DFT results

the gas-phase reaction TiF3Cl → TiF2Cl + F was studied in a collision-limit estimate on PBE0-D3(BJ) (remark: not checked against measurements), where its log10(k∞,max/s⁻¹) at 200 °C equals -40.8, its log10(k∞,max/s⁻¹) at 300 °C equals -30.6 and its log10(k∞,max/s⁻¹) at 400 °C equals -23.5.
Within r²SCAN on HSE06 geometries, a substitutional As dopant paired with C at an interstitial site (As_Si–C_i) in diamond cubic Si [Fd-3m, #227] (charge 0, spin 1/2, about Cs symmetry, nucleus: Si with 4 Si at 2.35 to 2.36 Å, 3.32 Å from the atom with the most spin, mean of 2 alike) (remark: sensitive to the k-mesh) is found to have a net spin within the atom's Voronoi cell of 0.034 electrons.
Within r²SCAN+rVV10, one CO molecule on free-standing nanoporous graphene (one C6 ring removed, 6 pore-edge C atoms replaced by O) (at the equilibrium physisorption geometry) is found to have a O-C bond length in the molecule of 1.135 Å, a max. atomic displacement (sheet) of 0.02 Å and a total magnetic moment μ_tot (spin contribution) of 0.00 Bohr magnetons.
The reaction Ga* + 3 F* + 2 HNMe2(g) → Ga vacancy + GaF(NMe2)2(g) + 2 HF(g) at a top Ga atom (originally bonded to 3 F and 2 O) on fluorinated β-Ga2O3(010), with 11.6 F per nm² (1.37 nm² cell) was studied in ωB97M-V//r²SCAN+rVV10 (remark: r2SCAN+rVV10 missed its lab check on which materials etch; the surface is metastable, as it has a lower form), where its net reaction energy per atom removed equals 5.62 eV.